With DFT (r2SCAN), we obtain for the (11-20) ORa surface [P6_3/mmc] (film 15.5 angstroms in thickness) a calculated band-gap energy of 1.33 eV.